First-principles data

formula, space group, case, functional, remark, result, experiment
VSnO₄, Cmmm, "(100) face, 6.5 Å film", PW91, -, net moment 0.17 μB per atom, -
Ag3CuSn2, Immm, "(010) surface, 8.4 Å film", GGA-PBE, doubtful, density of states within about 0.2 eV of the Fermi level 0.381 states/eV per atom, -
alpha-Ga2O3, R-3c, -, GGA-PBE, -, energy of formation -1.79 eV per atom, Ga2O3 (C2/m): formation enthalpy -259.9 kcal/mol (298 K)
BiSbSeTe₂, P2₁/m, -, HSEsol, -, calculated band gap 0.45 eV, -
YScSi₂O₇, C2, "Ga_Si, 1 in 6", r2SCAN+rVV10, -, substitution energy 5.93 eV, -
rutile (titanium dioxide), -, "substitutional vanadium on the titanium site, 1 in 8", AM05, doubtful, net spin moment of the cell 0.999 μB, -
NaH₃SeO₅, Cc, -, GGA-PBEsol, -, volume 11.7 Å³ per atom, -
Sn₂SiGeO₈, Immm, -, r²SCAN, doubtful: it includes the strain energy of another functional's geometry, energy of mixing from SnGeO4 and SnSiO4 in the Cmmm structure 3.489 meV/atom, -
Cu₂HfP₂, P-3m1, "(0001) face, 18.2 Å film", PET-OMAD-S (machine-learned potential), -, surface energy 0.79 J/m², -
RhPt, R-3m, "(11-20) surface, 6.9 Å film", GGA-PBE, -, mean distance to the nearest neighbour 2.644 Å; distance between the film's outermost nuclei 5.364 Å; shortest distance between two atoms 2.600 Å, -
Ga₃AlAs₄, Cm, "(010) face, 6.1 Å film", HSE06@PBE, -, calculated smallest direct gap 1.517 eV, "Ga0.75Al0.25As (alloy, F-43m): band gap 1.81 eV (film, 300 K, direct, reflectivity)"
Sr2PH, P3m1, "(11-20) surface, 8.8 Å film", HSE, -, ionization potential 3.59 eV, -